First-principles data

PET-OMat-S (machine-learned potential) run on FeCuSi2 in Pmn2_1 (remark: doubtful: it relaxed to a cell whose proportions differ from the given one's by over 8%) finished: bulk modulus B_0 = 145 GPa
PET-OMat-S (machine-learned potential) run on Cr2AlO4 in I4_1/amd (remark: doubtful) finished: bulk modulus B_0 = 238 GPa
SevenNet-0 (machine-learned potential) run on ordered EuTe0.5Se0.5 in R-3m finished: bulk modulus B_0 = 35 GPa
PET-OMAD-S (machine-learned potential) run on ScGaAl2N4 in P3m1 finished: bulk modulus B_0 = 175 GPa
PBEsol run on GaAs in P6_3/mmc finished: bulk modulus B_0 = 83 GPa [measured: GaAs (F-43m): bulk modulus = 74.66 GPa (298 K, isothermal)]
LDA run on ZrTaC2 in P4/mmm finished: bulk modulus B_0 = 304 GPa
PBEsol run on InPt in Pm-3m finished: bulk modulus B_0 = 163 GPa
PET-MAD-S 1.6 (machine-learned potential) run on GaAl3B2P6 in Cm finished: bulk modulus B_0 = 98 GPa
PBEsol run on GaAl2N3 in I-4m2 finished: bulk modulus B_0 = 198 GPa
PBE run on LaIn3 in Pm-3m finished: bulk modulus B_0 = 49 GPa
MACE-MPA-0 (machine-learned potential) run on SrAl2TiO6 in P4/mmm finished: bulk modulus B_0 = 184 GPa
PBEsol run on ordered InAs0.75Sb0.25 in Amm2 finished: bulk modulus B_0 = 51 GPa